Computed values

When NaCl-type Al0.67Sc0.33N with 4.17% Ca and 4.17% Si substitution on the cation sublattice (stress-free, Al28Sc16Si2Ca2N48 SQS supercell, one configuration) is calculated with r2SCAN+rVV10, the effective CN of Al is 5.7, the mean bond distance of Al to its bonded neighbours is 2.068 angstrom, the effective CN of Sc is 5.8, the mean bond distance of Sc to its bonded neighbours is 2.171 angstrom, the effective CN of Ca is 5.9 and the mean bond distance of Ca to its bonded neighbours is 2.264 angstrom. When Pca2_1 HfO2 with 12.5 cat.% Al filling consecutive cation layers one by one along the a axis and compensating V_O on 3.12% of O sites (unstrained Hf28Al4O62 supercell) is calculated with r2SCAN+rVV10, the effective CN of Al is 4.8, the mean bond distance of Al to its bonded neighbours is 1.873 angstrom, the effective CN of Hf is 6.4, the mean bond distance of Hf to its bonded neighbours is 2.116 angstrom, the effective CN of O is 3.2 and the mean bond distance of O to its bonded neighbours is 2.082 angstrom. When t-phase (P42/nmc) Hf0.5Zr0.5O2 with Al and Ga dopants on 3.12% and 3.12% of the cation sites and compensating vacancies on 1.56% of the O sublattice (stress-free, Hf15Zr15AlGaO63 SQS supercell, one configuration) is calculated with r2SCAN+rVV10, the effective CN of Al is 4.0, the mean bond distance of Al to its bonded neighbours is 1.818 angstrom, the effective CN of Hf is 6.3, the mean bond distance of Hf to its bonded neighbours is 2.118 angstrom, the effective CN of Zr is 6.6 and the mean bond distance of Zr to its bonded neighbours is 2.146 angstrom. We ran r2SCAN+rVV10 on Zn and Hf co-doped wurtzite AlN (4.17% and 4.17% of cation sites, respectively) (stress-free, Al44Zn2Hf2N48 SQS supercell, one configuration) and found that its effective CN of Al is 4.0, its mean bond distance of Al to its bonded neighbours is 1.892 angstrom, its effective CN of Zn is 4.0, its mean bond distance of Zn to its bonded neighbours is 2.028 angstrom, its effective CN of Hf is 4.0 and its mean bond distance of Hf to its bonded neighbours is 2.030 angstrom. When Be and Si co-doped wurtzite AlN (16.7% and 16.7% of cation sites, respectively) (stress-free, Al32Be8Si8N48 SQS supercell, one configuration) is calculated with r2SCAN+rVV10, the effective CN of Al is 3.9, the mean bond distance of Al to its bonded neighbours is 1.875 angstrom, the effective CN of Be is 3.6, the mean bond distance of Be to its bonded neighbours is 1.780 angstrom, the effective CN of Si is 3.9 and the mean bond distance of Si to its bonded neighbours is 1.761 angstrom. When t-phase (P42/nmc) HfO2 with Al and Ge dopants on 12.5% and 6.25% of the cation sites and compensating vacancies on 3.12% of the O sublattice (stress-free, Hf26Al4Ge2O62 SQS supercell, one configuration) is calculated with r2SCAN+rVV10 (remark: the tetragonal cell is distorted, and is tetragonal only on average), the effective CN of Al is 4.4, the mean bond distance of Al to its bonded neighbours is 1.827 angstrom, the effective CN of Hf is 6.5, the mean bond distance of Hf to its bonded neighbours is 2.125 angstrom, the effective CN of Ge is 4.5 and the mean bond distance of Ge to its bonded neighbours is 1.821 angstrom. We ran r2SCAN+rVV10 on layered hexagonal (held flat) AlN with B on 8.33% of the cation sites (clamped to the wurtzite phase's (0001) plane at -2% biaxial strain, one quasi-random Al44B4N48 cell) and found that its effective CN of Al is 3.3, its mean bond distance of Al to its bonded neighbours is 1.785 angstrom, its effective CN of B is 3.0, its mean bond distance of B to its bonded neighbours is 1.459 angstrom, its effective CN of N is 3.0 and its mean bond distance of N to its bonded neighbours is 1.720 angstrom. When Y-doped layered hexagonal AlN (50% of cation sites, layers held flat) (stress-free, Al24Y24N48 SQS supercell, one configuration) is calculated with r2SCAN+rVV10, the effective CN of Al is 3.7, the mean bond distance of Al to its bonded neighbours is 1.956 angstrom, the effective CN of Y is 4.6, the mean bond distance of Y to its bonded neighbours is 2.280 angstrom, the effective CN of N is 3.5 and the mean bond distance of N to its bonded neighbours is 2.067 angstrom. When Ga-doped layered hexagonal Al0.67Sc0.33N (8.33% of cation sites, layers held flat) (εxx = εyy = -3% referred to the wurtzite phase's (0001) plane, one SQS realization, Al28Sc16Ga4N48) is calculated with r2SCAN+rVV10, the effective CN of Al is 3.2, the mean bond distance of Al to its bonded neighbours is 1.785 angstrom, the effective CN of Sc is 3.9, the mean bond distance of Sc to its bonded neighbours is 1.989 angstrom, the effective CN of Ga is 3.0 and the mean bond distance of Ga to its bonded neighbours is 1.800 angstrom. When Zn and Si co-doped wurtzite AlN (8.33% and 8.33% of cation sites, respectively) ((0001) growth plane, -3% biaxial strain, disorder represented by a single quasi-random Al40Zn4Si4N48 supercell) is calculated with r2SCAN+rVV10, the effective CN of Al is 3.9, the mean bond distance of Al to its bonded neighbours is 1.855 angstrom, the effective CN of Zn is 4.0, the mean bond distance of Zn to its bonded neighbours is 1.979 angstrom, the effective CN of Si is 4.0 and the mean bond distance of Si to its bonded neighbours is 1.757 angstrom. We ran r2SCAN+rVV10 on (Al, H) co-doped anatase TiO2 (2 Al_Ti + 2 H_i in 8 f.u.) (lowest-energy configuration found, zero stress, space group P21) (remark: not checked against measurements) and found that its effective coordination number (ECN) of aluminum is 5.8, its maximum Al displacement from the ideal position is 0.09 angstrom, its maximum O displacement from the ideal position is 0.51 angstrom, its average H–ligand bond length is 0.986 angstrom, its minimum H bond distance d_min is 0.986 angstrom and its effective coordination number (ECN) of hydrogen is 1. We ran r2SCAN+rVV10 on rock salt AlN with compensating vacancies on 4.17% of the cation sites and compensating vacancies on 4.17% of the N sites (unstrained Al46N46 supercell) and found that its effective CN of Al is 5.6, its mean bond distance of Al to its bonded neighbours is 2.003 angstrom, its effective CN of N is 5.6 and its mean bond distance of N to its bonded neighbours is 2.004 angstrom. We ran r2SCAN+rVV10 on In-doped rocksalt Al0.67Sc0.33N with 12.5% of the cation sites substituted (stress-free, Al26Sc16In6N48 SQS supercell, one configuration) and found that its effective CN of Al is 5.7, its mean bond distance of Al to its bonded neighbours is 2.085 angstrom, its effective CN of Sc is 5.8, its mean bond distance of Sc to its bonded neighbours is 2.184 angstrom, its effective CN of In is 5.8 and its mean bond distance of In to its bonded neighbours is 2.224 angstrom. When zinc blende AlN with Nd on 8.33% of the cation sites (stress-free, one quasi-random Al44Nd4N48 cell) is calculated with r2SCAN+rVV10, the effective CN of Al is 4.0, the mean bond distance of Al to its bonded neighbours is 1.903 angstrom, the effective CN of Nd is 4.0, the mean bond distance of Nd to its bonded neighbours is 2.268 angstrom, the effective CN of N is 3.8 and the mean bond distance of N to its bonded neighbours is 1.907 angstrom. When layered hexagonal (held flat) Al0.67Sc0.33N with Ge on 6.25% of the cation sites and compensating vacancies on 2.08% of the cation sites (stress-free, one quasi-random Al28Sc16Ge3N48 cell) is calculated with r2SCAN+rVV10, the effective CN of Al is 4.5, the mean bond distance of Al to its bonded neighbours is 1.973 angstrom, the effective CN of Sc is 4.8, the mean bond distance of Sc to its bonded neighbours is 2.106 angstrom, the effective CN of Ge is 4.1 and the mean bond distance of Ge to its bonded neighbours is 1.921 angstrom. We ran r2SCAN+rVV10 on wurtzite Al0.75Sc0.25N doped with Si (6.25% of cation sites), charge-compensated by cation vacancies (2.08% of cation sites) ((0001) growth plane, 0% biaxial strain, disorder represented by a single quasi-random Al32Sc12Si3N48 supercell) and found that its effective CN of Al is 3.9, its mean bond distance of Al to its bonded neighbours is 1.897 angstrom, its effective CN of Sc is 4.0, its mean bond distance of Sc to its bonded neighbours is 2.076 angstrom, its effective CN of Si is 3.8 and its mean bond distance of Si to its bonded neighbours is 1.772 angstrom. We ran r2SCAN+rVV10 on wurtzite Al0.75Sc0.25N with 2.08% of the anions replaced by P (stress-free, Al36Sc12PN47 SQS supercell, one configuration) and found that its effective CN of Al is 3.9, its mean bond distance of Al to its bonded neighbours is 1.904 angstrom, its effective CN of Sc is 4.0, its mean bond distance of Sc to its bonded neighbours is 2.082 angstrom, its effective CN of N is 3.8 and its mean bond distance of N to its bonded neighbours is 1.932 angstrom. We ran r2SCAN+rVV10 on La-doped layered hexagonal Al0.67Sc0.33N (16.7% of cation sites, layers held flat) (εxx = εyy = +3% referred to the wurtzite phase's (0001) plane, one SQS realization, Al24Sc16La8N48) and found that its effective CN of Al is 3.7, its mean bond distance of Al to its bonded neighbours is 1.931 angstrom, its effective CN of Sc is 4.5, its mean bond distance of Sc to its bonded neighbours is 2.124 angstrom, its effective CN of La is 4.5 and its mean bond distance of La to its bonded neighbours is 2.374 angstrom. We ran r2SCAN+rVV10 on monoclinic ZrO2 (P21/c) alloyed with Al and Nb at 12.5% and 12.5% of the metal sites, respectively (stress-free, Zr24Al4Nb4O64 SQS supercell, one configuration) and found that its effective CN of Al is 5.2, its mean bond distance of Al to its bonded neighbours is 1.921 angstrom, its effective CN of Zr is 6.5, its mean bond distance of Zr to its bonded neighbours is 2.127 angstrom, its effective CN of Nb is 6.1 and its mean bond distance of Nb to its bonded neighbours is 2.021 angstrom. When rocksalt-phase Al0.75Sc0.25N, O on 12.5% of anion sites, compensating cation vacancies on 4.17% of cation sites (stress-free, Al34Sc12N42O6 SQS supercell, one configuration) is calculated with r2SCAN+rVV10, the effective CN of Al is 5.8, the mean bond distance of Al to its bonded neighbours is 2.039 angstrom, the effective CN of Sc is 5.9, the mean bond distance of Sc to its bonded neighbours is 2.146 angstrom, the effective CN of N is 5.7 and the mean bond distance of N to its bonded neighbours is 2.065 angstrom. We ran r2SCAN+rVV10 on layered hexagonal (held flat) Al0.67Sc0.33N with Lu on 16.7% of the cation sites (stress-free, one quasi-random Al24Sc16Lu8N48 cell) and found that its effective CN of Al is 4.3, its mean bond distance of Al to its bonded neighbours is 1.987 angstrom, its effective CN of Sc is 4.8, its mean bond distance of Sc to its bonded neighbours is 2.133 angstrom, its effective CN of Lu is 4.9 and its mean bond distance of Lu to its bonded neighbours is 2.202 angstrom. When P21/c Hf0.5Zr0.5O2 co-doped with 6.25% Al and 3.12% Si on the cation sublattice, charge-compensated by vacancies on 1.56% of O sites (stress-free, Zr15Hf14Al2SiO63 SQS supercell, one configuration) is calculated with r2SCAN+rVV10, the effective CN of Al is 5.3, the mean bond distance of Al to its bonded neighbours is 1.930 angstrom, the effective CN of Hf is 6.4, the mean bond distance of Hf to its bonded neighbours is 2.115 angstrom, the effective CN of Zr is 6.3 and the mean bond distance of Zr to its bonded neighbours is 2.121 angstrom. When polar orthorhombic (Pca21) Hf0.5Zr0.5O2 with Al on 6.25% of the cation sites and compensating vacancies on 1.56% of the O sites (stress-free, one quasi-random Hf15Zr15Al2O63 cell) is calculated with r2SCAN+rVV10, the effective CN of Al is 5.0, the mean bond distance of Al to its bonded neighbours is 1.899 angstrom, the effective CN of Hf is 6.6, the mean bond distance of Hf to its bonded neighbours is 2.126 angstrom, the effective CN of Zr is 6.5 and the mean bond distance of Zr to its bonded neighbours is 2.135 angstrom. We ran r2SCAN+rVV10 on hexagonal AlN (layered, basal planes fixed flat) with site occupancies of 2.08% Be (cation) and 2.08% O (anion) (stress-free, Al47BeN47O SQS supercell, one configuration) and found that its effective CN of Al is 4.7, its mean bond distance of Al to its bonded neighbours is 1.942 angstrom, its effective CN of Be is 2.9, its mean bond distance of Be to its bonded neighbours is 1.782 angstrom, its effective CN of N is 4.7 and its mean bond distance of N to its bonded neighbours is 1.940 angstrom. When wurtzite-type AlN with scandium substituted on 16.7% of the cation sites ((0001) growth plane, +2% biaxial strain, disorder represented by a single quasi-random Al40Sc8N48 supercell) is calculated with r2SCAN+rVV10, the effective CN of Al is 4.0, the mean bond distance of Al to its bonded neighbours is 1.914 angstrom, the effective CN of Sc is 4.0, the mean bond distance of Sc to its bonded neighbours is 2.086 angstrom, the effective CN of N is 3.9 and the mean bond distance of N to its bonded neighbours is 1.932 angstrom. We ran r2SCAN+rVV10 on Al0.75Sc0.25N:Hf with compensating cation vacancies, layered hexagonal with the layers fixed flat, cation-site fractions 18.8% Hf and 6.25% vacant (stress-free, Al24Sc12Hf9N48 SQS supercell, one configuration) and found that its effective CN of Al is 4.2, its mean bond distance of Al to its bonded neighbours is 1.962 angstrom, its effective CN of Hf is 4.7, its mean bond distance of Hf to its bonded neighbours is 2.090 angstrom, its effective CN of Sc is 4.7 and its mean bond distance of Sc to its bonded neighbours is 2.118 angstrom. When Sr and Si co-doped wurtzite AlN (4.17% and 4.17% of cation sites, respectively) (stress-free, Al44Sr2Si2N48 SQS supercell, one configuration) is calculated with r2SCAN+rVV10, the effective CN of Al is 4.0, the mean bond distance of Al to its bonded neighbours is 1.895 angstrom, the effective CN of Sr is 4.0, the mean bond distance of Sr to its bonded neighbours is 2.334 angstrom, the effective CN of Si is 4.0 and the mean bond distance of Si to its bonded neighbours is 1.776 angstrom. We ran r2SCAN+rVV10 on Al0.75Sc0.25N:Zr with compensating cation vacancies, layered hexagonal with the layers fixed flat, cation-site fractions 12.5% Zr and 4.17% vacant (stress-free, Al28Sc12Zr6N48 SQS supercell, one configuration) and found that its effective CN of Al is 4.3, its mean bond distance of Al to its bonded neighbours is 1.964 angstrom, its effective CN of Zr is 4.7, its mean bond distance of Zr to its bonded neighbours is 2.103 angstrom, its effective CN of Sc is 4.7 and its mean bond distance of Sc to its bonded neighbours is 2.113 angstrom. When layered hexagonal (held flat) Al0.75Sc0.25N with B on 12.5% of the cation sites (stress-free, one quasi-random Al30Sc12B6N48 cell) is calculated with r2SCAN+rVV10, the effective CN of Al is 4.1, the mean bond distance of Al to its bonded neighbours is 1.931 angstrom, the effective CN of B is 2.5, the mean bond distance of B to its bonded neighbours is 1.469 angstrom, the effective CN of Sc is 4.6 and the mean bond distance of Sc to its bonded neighbours is 2.109 angstrom. We ran r2SCAN+rVV10 on layered hexagonal (held flat) Al0.67Sc0.33N with compensating vacancies on 4.17% of the cation sites and compensating vacancies on 4.17% of the N sites (stress-free, Al30Sc16N46 SQS supercell, one configuration) and found that its effective CN of Al is 4.4, its mean bond distance of Al to its bonded neighbours is 1.960 angstrom, its effective CN of Sc is 4.7, its mean bond distance of Sc to its bonded neighbours is 2.106 angstrom, its effective CN of N is 4.4 and its mean bond distance of N to its bonded neighbours is 2.002 angstrom. We ran r2SCAN+rVV10 on polar orthorhombic (Pca21) Hf0.5Zr0.5O2 with Al on 3.12% of the cation sites and Ta on 3.12% of the cation sites (stress-free, Hf15Zr15AlTaO64 SQS supercell, one configuration) and found that its effective CN of Al is 5.6, its mean bond distance of Al to its bonded neighbours is 1.969 angstrom, its effective CN of Hf is 6.7, its mean bond distance of Hf to its bonded neighbours is 2.128 angstrom, its effective CN of Zr is 6.7 and its mean bond distance of Zr to its bonded neighbours is 2.142 angstrom. When wurtzite-type AlN with gadolinium substituted on 16.7% of the cation sites ((0001) growth plane, -2% biaxial strain, disorder represented by a single quasi-random Al40Gd8N48 supercell) is calculated with r2SCAN+rVV10, the effective CN of Al is 4.0, the mean bond distance of Al to its bonded neighbours is 1.892 angstrom, the effective CN of Gd is 4.0, the mean bond distance of Gd to its bonded neighbours is 2.218 angstrom, the effective CN of N is 3.6 and the mean bond distance of N to its bonded neighbours is 1.906 angstrom.